DFT results

We ran optB88-vdW//rev-vdW-DF2 on MoO adsorbed on Mo(110) with an O precoverage of 10.7 nm⁻² (slab area 1.12 × 10⁻¹⁴ cm² per cell) (remark: the same calculation in rev-vdW-DF2 missed its lab check on clean surfaces; the layer rearranges into a higher form than its reference, and a lower one may exist; an adsorbed state may be short-lived; the layer has a lower arrangement that the search missed) and found that its E_form (ref. Mo(s), H₂O(g), H₂(g)) is 0.64 eV and its adsorption energy penalty vs. the clean surface (positive = weaker binding) is 1.04 eV. We ran r2SCAN+rVV10//rev-vdW-DF2 on SiHF adsorbed on Mo/Si-terminated tetragonal MoSi2(110) (remark: the same calculation in rev-vdW-DF2 missed its lab check) and found that its formation energy E_f with respect to gaseous HF, SiH₄ and H₂ is -2.22 eV.